formula & case & theory & remark & migration barrier (along [-101]) [eV] & migration barrier (along [1-21]) [eV] & migration barrier in the easiest direction minus the bulk's [eV] & migration barrier in the easiest direction minus the bulk's, plus the segregation energy [eV] \\
\hline
diffusion of the interstitial O along the coincidence interface of Si-terminated CoSi2(111) with bcc Ta(110) & matched at 5:8 surface cells, rotated by 24.7°, Ta strained by 0.5% and -1.5% & DFT-PBEsol & the same calculation in r2SCAN missed its lab check; an idealized interface & 1.13 & 1.13 & 0.24 & -2.62 \\